| Compound | Case | Method | Remark | Result |
|---|---|---|---|---|
| isolated neutral B–Sc atom pair | most stable electronic state found within the spin-unrestricted approach | scalar-relativistic ωB97M-V | unlike r2SCAN's | net number of unpaired spins (0.15 Å apart) 0.00; net number of unpaired spins (0.2 Å apart) 0.00 |
| isolated neutral Sc–Mo atom pair | most stable electronic state found within the spin-unrestricted approach | scalar-relativistic CCSD(T) | unlike r2SCAN's | net number of unpaired spins (0.4 Å apart) 3 |
| an isolated pair of neutral Te and La atoms | lowest electronic state found, spin-unrestricted | scalar-relativistic r²SCAN | - | net number of unpaired spins (0.35 Å apart) 3; net number of unpaired spins (0.4 Å apart) 1; net number of unpaired spins (0.45 Å apart) 1; net number of unpaired spins (0.5 Å apart) 1; net number of unpaired spins (0.6 Å apart) 3; net number of unpaired spins (0.7 Å apart) 1 |
| isolated neutral Mn–Y atom pair | most stable electronic state found within the spin-unrestricted approach | scalar-relativistic MP2 | less sure, as one determinant describes the pair poorly; unlike r2SCAN's | net number of unpaired spins (0.7 Å apart) 2; net number of unpaired spins (1.6 Å apart) 0.00; net number of unpaired spins (1.8 Å apart) 0.00; net number of unpaired spins (2 Å apart) 4 |
| isolated neutral N–Mg atom pair | most stable electronic state found within the spin-unrestricted approach | scalar-relativistic CCSD(T) | unlike r2SCAN's | net number of unpaired spins (1.8 Å apart) 3 |
| isolated neutral Xe–Bi atom pair | most stable electronic state found within the spin-unrestricted approach | scalar-relativistic Hartree-Fock | unlike r2SCAN's | net number of unpaired spins (0.7 Å apart) 7; net number of unpaired spins (0.8 Å apart) 5; net number of unpaired spins (0.9 Å apart) 3 |
| a free neutral Ag atom | lowest spin-unrestricted state found | scalar-relativistic r²SCAN | - | net number of unpaired spins 1; highest occupied orbital energy -4.94 eV |
| an isolated pair of neutral La and W atoms | lowest electronic state found, spin-unrestricted | scalar-relativistic LDA | unlike r2SCAN's | net number of unpaired spins (2 Å apart) 3 |
| isolated neutral Tc–Bi atom pair | most stable electronic state found within the spin-unrestricted approach | scalar-relativistic r²SCAN | - | net number of unpaired spins (1 Å apart) 2; net number of unpaired spins (1.1 Å apart) 2; net number of unpaired spins (1.2 Å apart) 2; net number of unpaired spins (1.3 Å apart) 0.00; net number of unpaired spins (1.4 Å apart) 0.00; net number of unpaired spins (1.5 Å apart) 2 |
| free pair of neutral hafnium atoms | most stable electronic state found within the spin-unrestricted approach | scalar-relativistic ωB97M-V | unlike r2SCAN's | net number of unpaired spins (0.45 Å apart) 2; net number of unpaired spins (0.8 Å apart) 0.00; net number of unpaired spins (1.4 Å apart) 2; net number of unpaired spins (1.5 Å apart) 2; net number of unpaired spins (1.6 Å apart) 2 |
| isolated neutral V–Ni atom pair | most stable electronic state found within the spin-unrestricted approach | scalar-relativistic r²SCAN | - | net number of unpaired spins (1.3 Å apart) 3; net number of unpaired spins (1.4 Å apart) 3; net number of unpaired spins (1.5 Å apart) 3; net number of unpaired spins (1.6 Å apart) 3 |
| isolated neutral Ar–Tc atom pair | most stable electronic state found within the spin-unrestricted approach | scalar-relativistic r²SCAN | - | net number of unpaired spins (2 Å apart) 5; net number of unpaired spins (2.2 Å apart) 5; net number of unpaired spins (2.4 Å apart) 5; net number of unpaired spins (2.6 Å apart) 5; net number of unpaired spins (2.8 Å apart) 5; net number of unpaired spins (3 Å apart) 5 |
| an isolated pair of neutral Co and Xe atoms | lowest electronic state found, spin-unrestricted | scalar-relativistic r²SCAN | - | net number of unpaired spins (1.3 Å apart) 1; net number of unpaired spins (1.4 Å apart) 1; net number of unpaired spins (1.5 Å apart) 1; net number of unpaired spins (1.6 Å apart) 1; net number of unpaired spins (1.8 Å apart) 1; net number of unpaired spins (2.2 Å apart) 3 |
| isolated neutral He–Sn atom pair | most stable electronic state found within the spin-unrestricted approach | scalar-relativistic r²SCAN | - | net number of unpaired spins (1.4 Å apart) 2; net number of unpaired spins (1.5 Å apart) 2; net number of unpaired spins (1.6 Å apart) 2; net number of unpaired spins (1.8 Å apart) 2; net number of unpaired spins (2 Å apart) 2; net number of unpaired spins (2.2 Å apart) 2 |
| isolated neutral Li–Br atom pair | most stable electronic state found within the spin-unrestricted approach | scalar-relativistic LDA | unlike r2SCAN's | net number of unpaired spins (0.1 Å apart) 0.00 |
| an isolated pair of neutral Mn and Cs atoms | lowest electronic state found, spin-unrestricted | scalar-relativistic ωB97M-V | unlike r2SCAN's | net number of unpaired spins (1.5 Å apart) 2; net number of unpaired spins (1.6 Å apart) 2; net number of unpaired spins (3.25 Å apart) 6 |
| isolated neutral Be–Mo atom pair | most stable electronic state found within the spin-unrestricted approach | scalar-relativistic r²SCAN | spin-contaminated, so the true ground state's may differ | net number of unpaired spins (1.2 Å apart) 2; net number of unpaired spins (1.6 Å apart) 4; net number of unpaired spins (1.8 Å apart) 4 |
| isolated neutral F–W atom pair | most stable electronic state found within the spin-unrestricted approach | scalar-relativistic ωB97M-V | unlike r2SCAN's | net number of unpaired spins (1.6 Å apart) 3 |
| isolated neutral Li–Pt atom pair | most stable electronic state found within the spin-unrestricted approach | scalar-relativistic r²SCAN | - | net number of unpaired spins (0.125 Å apart) 1; net number of unpaired spins (0.15 Å apart) 1; net number of unpaired spins (0.2 Å apart) 1; net number of unpaired spins (0.25 Å apart) 1; net number of unpaired spins (0.3 Å apart) 1; net number of unpaired spins (0.35 Å apart) 1 |
| an isolated pair of neutral H and Y atoms | lowest electronic state found, spin-unrestricted | scalar-relativistic LDA | unlike r2SCAN's | net number of unpaired spins (0.5 Å apart) 0.00 |
| isolated neutral Mn–Bi atom pair | most stable electronic state found within the spin-unrestricted approach | scalar-relativistic CCSD(T) | less sure, as one determinant describes the pair poorly; unlike r2SCAN's | net number of unpaired spins (1.3 Å apart) 0.00 |
| isolated neutral Ca–Ti atom pair | most stable electronic state found within the spin-unrestricted approach | scalar-relativistic CCSD(T) | unlike r2SCAN's | net number of unpaired spins (0.35 Å apart) 0.00; net number of unpaired spins (0.9 Å apart) 2; net number of unpaired spins (1.6 Å apart) 0.00; net number of unpaired spins (1.8 Å apart) 0.00; net number of unpaired spins (2.4 Å apart) 2 |
| isolated neutral Cs–Bi atom pair | most stable electronic state found within the spin-unrestricted approach | scalar-relativistic r²SCAN | spin-contaminated, so the true ground state's may differ | net number of unpaired spins (0.7 Å apart) 0.00 |
| an isolated pair of neutral Cd and Hg atoms | lowest electronic state found, spin-unrestricted | scalar-relativistic Hartree-Fock | unlike r2SCAN's | net number of unpaired spins (0.45 Å apart) 2; net number of unpaired spins (1.6 Å apart) 2 |